Computed values

With GFN1-xTB (tight binding), we obtain for SnSi4C5 (P3m1) (-0.75% biaxial strain in the (0001) plane) an energy relative to the unstrained cell of 2.054 meV/atom and a mean in-plane stress, positive in tension of -3.798 GPa.

With PBE+SOC, we obtain for cubic PbTiO3 (Pm-3m) a calculated smallest direct gap of 1.609 eV.

With PET-MAD-S 1.6 (machine-learned potential), we obtain for Ir4ZrGa3 (Im-3m) (remark: without LO-TO splitting) a highest zone-center phonon frequency of 251 cm⁻¹.

With GLLB-SC, we obtain for a nanosheet of BiSnSbS4 (remark: doubtful) a hole mass (harmonic mean over directions) of 0.352 m_e.

Calculations on SnCdO2 (P4mm) (on the lattice of SnZnO2) with mBJ yield a mean electron effective mass of 0.41 electron masses.

With PW91, we obtain for a nanosheet of BAs an electron affinity of 4.2 eV.

With LDA (VWN), we obtain for ThFe2 (#227) a calculated band gap of 0.0 eV.

Calculations on Ga3AsSb2 (#156) (+3% biaxial strain in (0001), no Poisson relaxation) with DFT (r2SCAN) yield an energy relative to the unstrained cell of 19.73 meV/atom and a mean in-plane stress, positive in tension of 3.730 GPa.